First-principles data

formula  space group  theory  formation energy [eV/atom]
Ac2Br3ClF2  No. 156  r2SCAN+rVV10  -3.2
Li2BaGe  No. 59  r2SCAN  -0.5